Calculated properties

the gas-phase reaction HfCpCl3 + cyclo[OSiH2OSiH2OSiH2] → Hf(OSiH2OSiH2OSiH2(cyclo[CHCHCHCHCH]))Cl3 (second reactant: a molecular model of a siloxane ring of three Si; surface modeled: silica) was studied in r²SCAN-D4//ωB97X-D3(BJ) (remark: not checked against measurements; another of the model's groups binds in the highest saddle, which may lie too low), where its Δ‡H at 298 K (singlet PES, referenced to separated reactants) equals 136.9 kJ/mol. The band of the C-C stretch of CH3 bonded to C (mixed with the O-C stretch of CH2 bonded to C and O; the higher in wavenumber of 2 such; one mode per cell) at the reacting site after the step O-H* + Si(OEt)4 → O-Si(OEt)3* + EtOH on amorphous InGaZnO4 with 6.9 OH per nm² (1.2 nm² cell) was studied in DFT (PBEsol) (remark: such values missed their lab check in r2SCAN+rVV10; one small patch, and a learned potential made the glass; the product may have lower forms), where its vibrational frequency in the harmonic approximation equals 1074 cm^-1. Within ωB97X-D3(BJ), the gas-phase silyl-transfer TS leading from the reactants W(CH3)6 and SiH4 to the products W(SiH3)(CH3)5 and CH4 (on the singlet potential energy surface) is found to have a magnitude of the imaginary vibrational frequency of 744 cm^-1, a bond length d_W–H of the additional bond between the two reacting species of 1.79 angstrom, a Mayer bond order of the extra tungsten–hydrogen bond connecting the two reactant fragments of 0.33, a bond length d_C–Si of the additional bond between the two reacting species of 2.71 angstrom, a Mayer bond order of the extra carbon–silicon bond connecting the two reactant fragments of 0.14 and a Hirshfeld fragment charge (first reactant) of -0.02 e. the reaction Ru(hfac)2(CO)2* + O* → Ru(CF3C(O)CC(CF3)O)(hfac)(CO)2* + OH* on Ru(0001) precovered with 5.0 O per nm² (1.59 nm² cell, hfac: hexafluoroacetylacetonate) was studied in harmonic transition-state theory on RPBE//rev-vdW-DF2 (remark: may be too fast, as any rise to the separated fragments isn't counted), where its log10 of the forward rate coefficient in s⁻¹ per surface site at 200 °C, for unit coverages of the reactants equals -6.3, its log10 of the forward rate coefficient in s⁻¹ per surface site at 300 °C, for unit coverages of the reactants equals -2.8 and its log10 of the forward rate coefficient in s⁻¹ per surface site at 400 °C, for unit coverages of the reactants equals -0.4. Within r2SCAN meta-GGA, a Ga atom (bonded to 5 O; 3.23 Å from the defect) at interstitial H (charge +1; as a hydroxyl; nearest metals Zn at 2.4 Å, In at 2.7 Å, In at 2.8 Å, Zn at 2.9 Å and Ga at 3.2 Å) in amorphous mixed oxide of indium, gallium and zinc in the atomic proportions 1:4:1 (remark: not checked against measurements; a learned potential made the glass; without the cell's charged background, about 0.2 eV higher per unit of positive charge; with the core hole its sign may differ) is found to have a Ga 1s binding energy shift without final-state effects, relative to the Ga average in the defect-free film of -0.07 eV and an initial-state chemical shift of the Ga 1s XPS binding energy from the same atom's defect-free value of 0.13 eV. Within r²SCAN+rVV10, the band of the O-H stretch of hydrogen-bonded OH bonded to Al and Si (one mode per cell) at the reacting site after the step Al-O-H* + Hf(NMe2)4 → Al-O-Hf(NMe2)3* + HNMe2 (earlier: AlMe3 monomer binds at O-H and loses Me as CH4, then H2O replaces the grafted group's Me with OH, releasing CH4 (twice)) on α-cristobalite SiO2(101) slab bearing 4.9 single silanols (≡Si-OH) per square nanometer of surface (in-plane cell area of 1.6 nm²) (remark: such values missed their lab check in r2SCAN+rVV10; the product may have lower forms; rough for a hydrogen-bonded group) is found to have an anharmonic wavenumber estimated from a Morse potential of 3129 cm^-1. In on Cd's site in Mg3CdTe4 (P-43m) (an ordered alloy) was studied in HSE06 hybrid DFT (remark: a charge may not be stable; this method missed its lab check on levels), where its ZPL energy for hole capture by the 0 charge state equals 2.20 eV, its E_rel (h⁺ capture at q = 0) equals 0.50 eV, its average vibrational quantum for hole capture by a center of charge 0 equals 18 meV, its Huang–Rhys factor (lower bound) for hole capture in the 0 charge state equals 27.2, its classical NMP hole-capture barrier (initial charge state 0) equals 1.46 eV and its peak emission energy Eem for hole capture at charge 0 (if radiative) equals 1.70 eV. An O atom (bonded to 1 Ga and 2 Zn at 1.80 to 2.00 Å) in amorphous mixed oxide of indium, gallium and zinc in the atomic proportions 1:3:6 (defect-free, melt-quenched sample 6) was studied in r²SCAN with semicore states (remark: such values missed their lab check; a learned potential made the glass), where its ¹⁷O C_Q equals 4.20 MHz. interstitial N diffusion along the Σ5 (310)[001] symmetric tilt boundary of CsCl-type RuAl was studied in RPBE (remark: not checked against measurements), where its activation energy for migration along [001] equals 0.87 eV, its activation energy for migration along [1-30] equals 2.03 eV, its lowest activation energy for migration along the boundary minus that in the bulk equals -0.77 eV and its migration barrier in the easiest direction minus the bulk's, plus the segregation energy equals -1.50 eV. Ti on Hf's site next to a vacancy of Si in HfSiO4 (I41/amd) (charge -1, spin 1/2, about C2v symmetry, nucleus: Si with 4 O at 1.62 to 1.64 Å, 3.36 Å from the atom with the most spin, mean of 2 alike) was studied in r²SCAN on HSE06 geometries, where its net unpaired spin inside the atomic Voronoi polyhedron equals 0.000 electrons. Within rev-vdW-DF2, a HfSe2/CuBiP2Se6 heterostructure (monolayer on polar monolayer) (commensurate √3×√3/1×1 stack, 30° relative rotation, matching strain applied to the polar layer, its dipole moment directed towards HfSe2, which faces its copper side) (remark: not checked against measurements) is found to have an energy of the HfSe2 conduction band minimum minus that of the polar layer of -0.789 eV and an EC of HfSe2 relative to E_vac on the polar-layer side of the stack of -5.386 eV. Within ωB97M-V//ωB97X-D3(BJ), the gas-phase reaction Mo(cyclo[CH2CHCHCHCHCHCH])(CO)2 + Si(NH2)(OSiH3)3 → MoH(NHSi(OSiH3)3)(cyclo[CH2CHCHCHCHCHCH])(CO)2 (second reactant: a molecular model of an amino group on oxide; surface modeled: silicon oxynitride) (remark: not checked against measurements; a species has a lower, rearranged form; the path may end in a higher isomer of the product) is found to have an enthalpy of reaction at 298 K of -64.8 kJ/mol, a ΔG of reaction at 100 °C and 1 bar of 19.3 kJ/mol, a ΔG of reaction at 200 °C and 1 bar of 42.4 kJ/mol, a ΔG of reaction at 300 °C and 1 bar of 65.4 kJ/mol and a ΔG of reaction at 400 °C and 1 bar of 88.4 kJ/mol. the third transition state in the aqueous oxidation of the In-P bond of In(OH)2(H2O)-PH2 (a cluster model of InP) by HO2⁻ (3 further explicit waters, etchant at 1 mol/L, multistep oxidation; at this point: In-P breaks and H transfer) was studied in B3LYP-D4/C-PCM, where its length of the In–P bond to the leaving group equals 2.813 angstrom and its magnitude of the imaginary vibrational frequency equals 577 cm^-1. Within optB86b-vdW, a bilayer of α-In2Se3-type Ga2Te3 (fourfold side down) in AbBcA CbBaC stacking (stacking written from the bottom layer up, anion sites capitalized) (remark: not checked against measurements; rough, as the gap is nearly or fully closed; a layer's own planes slip at some shifts, so it may keep its form only by symmetry; sensitive to the choice of valence shells) is found to have a ΔE vs. AbBcA BaAcB stacking of -5.53 meV per unit cell and an interlayer separation measured between the facing planes of atoms of 3.226 angstrom. Substitutional Cd (Cd_Al) in cubic Al (Fm-3m, cubic) was studied in optB86b-vdW on r²SCAN geometries (remark: not checked against measurements), where its heat of solution of Cd from bulk cadmium equals 0.55 eV. A Ga atom (bonded to 4 N at 1.84 to 1.97 Å; 1.8 Å from the defect's centre; 1.5 Å into the Al0.25Ga0.75N from the interface at the N face (000-1) of Al0.25Ga0.75N) at an N dangling bond (backed by three Ga) (charge -1; 1.0 Å into the Al0.25Ga0.75N from the interface at the N face (000-1) of Al0.25Ga0.75N) in a stack of Si3N4 on polar Al0.25Ga0.75N surfaces was studied in PBEsol ΔSCF on HSE06 geometries (remark: atoms' shifts narrowly missed their lab check; one small model of the interface), where its Ga 2p core-level shift relative to the same atom in the defect-free structure equals -0.89 eV, its initial-state Ga 2p binding energy shift relative to the same atom in the defect-free structure equals -0.86 eV and its screening part of the defect-induced Ga 2p core-level shift (same atom, with vs. without the defect) equals -0.03 eV. B at the Mg position complexed with the O vacancy (B_Mg–V_O) in rock-salt MgO (charge +2, Cs symmetry, local vibrational mode: the 2nd highest of 4) was studied in r2SCAN meta-GGA, where its mode kinetic energy fraction on the defect B equals 0.74, its proportion of the vibrational mode's kinetic energy carried by an O neighbour 1.41 Å away from the B of the defect (greater share of 2 such neighbours) equals 0.12, its fraction of the mode's kinetic energy on an O atom 1.41 Å from the defect's B (smaller fraction of 2 such atoms) equals 0.11 and its angle of the mode eigenvector to a ⟨110⟩ axis at the defect's boron atom equals 2 °. Within rev-vdW-DF2, cyclo[C(CH2CH3)(SiI3)CHCHCHCH](ads) on CoSi2(110), Co/Si-terminated is found to have a ΔZPE of adsorption of 0.01 eV, an adsorbate net charge from Bader charge analysis of 0.13 e, a Δφ on adsorption at 1.62 nm² per adsorbate of -0.79 eV and a highest-frequency harmonic mode of the adsorbate of 3134 cm^-1. Within harmonic transition-state theory on rev-vdW-DF2, the reaction CH3OH* → CH3* + OH* on Ir(111) precovered with 9.7 O per nm² (1.03 nm² cell) (remark: this method missed its lab check on clean surfaces' barriers; the barrier may be too high, as the path starts above the reactants' lowest state; the layer rearranges into a higher form than its reference, and a lower one may exist; the search may have missed a lower arrangement of the layer) is found to have a log10 of the reactive sticking coefficient at 300 °C, neglecting site blocking by the layer of -18.0. Ni at the Si position (Ni_Si) in zircon-type ZrSiO4 was studied in HSE06 hybrid DFT (remark: less sure for a partly filled d or f shell; a charge may not be stable; the carriers may be the host's own; the host's gap may be too narrow; this method missed its lab check), where its (2−/3−) thermodynamic transition level above the valence band edge equals 6.39 eV and its (2−/3−) thermodynamic transition level below the conduction band edge equals 0.07 eV. Within DFT-LDA, polar orthorhombic (Pca21) Hf0.5Zr0.5O2 with La on 6.25% of the cation sites and Ta on 6.25% of the cation sites ((001) film at -2% biaxial strain, one quasi-random Hf14Zr14La2Ta2O64 cell, uniform polarization reversal with the polar and spacer layers swapping roles) (remark: not checked against measurements) is found to have a switching barrier Eb of 36.5 meV per formula unit, an energy of the switched state referenced to the as-built state, dopants staying on the same sites of -3.7 meV per formula unit and a c-axis spontaneous polarization, half the polarization change on switching of 58.5 μC/cm2. the reaction Mo(N(CH3)2)4* → Mo(N(CH3)2)3* + N(CH3)2* on Mo/Si-terminated tetragonal MoSi2(110) was studied in rev-vdW-DF2 (remark: this method puts whole depositions too far uphill), where its reaction energy at infinite separation of the adsorbed species equals -0.58 eV. the gas-phase oxidative addition Rh(acac)(cod) + CH3CH2I → Rh(C2H5)(acac)(cod)I (acac: acetylacetonate, cod: 1,5-cyclooctadiene) was studied in r²SCAN-D4//ωB97X-D3(BJ) (remark: the same calculation in ωB97M-V missed its lab check on transition metals' reaction enthalpies), where its enthalpy of reaction at 298 K equals 3.2 kJ/mol. An O atom (bonded to 2 In and 2 Zn; 2.65 Å from the defect) at an O vacancy holding two H (charge 0; as two H on metals; the missing O was bonded to 2 In, 1 Ga and 1 Zn; nearest metals Zn at 2.1 Å, Ga at 2.1 Å, In at 2.2 Å, In at 2.3 Å and In at 3.4 Å) in amorphous mixed oxide of indium, gallium and zinc in the atomic proportions 5:1:3 was studied in LAK on r²SCAN geometries (remark: such values missed their lab check; a learned potential made the glass), where its ¹⁷O C_Q equals 2.13 MHz.